Simulation summary

rev-vdW-DF2 run on *CF₂C(O)O → *CFC(O)O + *F over Ru(0001) finished: r(C···F) of the scissile bond in the transition structure = 1.92 angstrom, abs(ν_imag) at the TS, rigid slab = 291 1/cm, transition-state net Bader charge of the adsorbate = -1.21 e, zero-point energy contribution to the forward activation barrier = -0.05 eV
HSE06 on r2SCAN+rVV10 geometries run on vacuum-separated ZrO₂ (110) slab containing 8 cation layers and constructed from the monoclinic structure (space group P21/c), both in-plane lattice parameters strained by -1.5%, bare faces (remark: not checked against measurements; the k-mesh can miss a band edge) finished: mean IE of the two faces = 6.65 eV, E_vac − E_CBM averaged over both faces = 1.48 eV, theoretical energy gap (counting any surface states) = 5.17 eV
LAK + Boltzmann transport with a constant mean free path run on hexagonal Ge1 Pd1 Sc1 [P-62m], cell and coordinates from the r²SCAN meta-GGA (remark: the same calculation in r2SCAN missed its lab check) finished: normal Hall coefficient at 295 K (low field along a, negative for n-type conduction) = 0.528 ×10⁻¹⁰ m³/C, ordinary part of the weak-field Hall coefficient at 295 K for H//c (RH < 0 if electron-like) = 0.137 ×10⁻¹⁰ m³/C, ordinary ⟨RH⟩ (295 K, B → 0, orientation average) = 0.398 ×10⁻¹⁰ m³/C
optB88-vdW//r2SCAN+rVV10 run on AlN(0001) with a mixed 3:1 NH₂:NH₃ termination, one group on every top Al atom, reaction N-H* + Mo(MeCp)(CO)2(NO) → N-Mo(CO)2(NO)* + MeCpH (Mo(MeCp)(CO)2(NO) = dicarbonyl(methylcyclopentadienyl)(nitrosyl)molybdenum), simulation cell cross-section 1.00 nm² (remark: not checked against measurements; the polar slab has an unscreened field) finished: overall reaction energy, separated reactants to separated products = 0.14 eV, reaction energy from the separated reactants to the separated products, with the surface annealed = -0.13 eV
r2SCAN+rVV10 run on tetragonal P42/nmc Hf₀.₅Zr₀.₅O₂ with Y substituting 6.25% of the cation sites and F substituting 3.12% of the anion sites, 0 GPa, Hf₁₅Zr₁₅Y₂O₆₂F₂ quasirandom supercell, single configuration (remark: not checked against measurements) finished: bulk modulus (Voigt–Reuss–Hill average) = 190 GPa, shear modulus G (VRH) = 63 GPa
HSE run on interstitial O₂ molecule in a-InZnO with In:Zn = 1:1, at a site beside a void where it rests at charge 0 as a triplet O2 molecule, with O bonded to In at 2.60 Å, and O bonded to Zn at 2.29 Å, Zn at 2.40 Å (remark: a learned potential made the glass; not checked against measurements, and a related check on crystals missed; one site in one model) finished: (0/-2) level's depth below the conduction band minimum = 0.46 eV
rev-vdW-DF2//r2SCAN+rVV10 run on amorphous SiO₂ surface bearing 4.1 OH groups per nm², reaction O-H* + Mo(NMe2)4 → O-Mo(NMe2)3* + HNMe2 (Mo(NMe2)4 = tetrakis(dimethylamido)molybdenum) at a full inhibitor layer of (dimethylamino)trimethylsilane (bound by SiMe3(NMe2) + H* → SiC3H9* + C2H7N; 2.8 per nm²), less one molecule per cell,, simulation cell cross-section 1.45 nm² (remark: not checked against measurements; one patch of a glass that a learned potential made; the slab has a lower form) finished: overall reaction energy, separated reactants to separated products = -0.07 eV
rev-vdW-DF2 run on uncoated TiN(100) substrate, ordered monolayer of the alkyne C14H26 (R-C≡CH → RCC* + ½ H2, R = dodecyl), surface density 3.2 molecules per nm², 2 in each cell (remark: this kind of calculation missed its lab check; such changes were mostly too negative) finished: work function change upon coating = 0.72 eV